r2SCAN gives Ti7VSi8 (Pmmm) an average DOS within approximately ±0.4 eV of the Fermi level of 0.569 states/eV per atom.
r2SCAN gives the tetragonal MgY2Sc(110) surface (P4mm, tetragonal) (9.9 Å thick) a mean distance to the closest neighbouring atom of 3.137 Å, a slab thickness between the outermost nuclei of 7.675 Å and a minimum interatomic distance of 2.965 Å.
r2SCAN+SOC gives hafnium incorporated on the tantalum sublattice (next to 4 Ga, 8 Ta and 3 Zr) in orthorhombic ZrTa3Ga2 (Fmm2, orthorhombic) (substitution level 1/18) (remark: doubtful: it includes the strain energy of another functional's geometry) a ΔE_sub of -0.5 eV.
PBEsol gives the tetragonal ordered TaW0.8Mo0.2(110) surface (P4/mmm, tetragonal) (9.1 Å thick) an electron work function of 4.8 eV.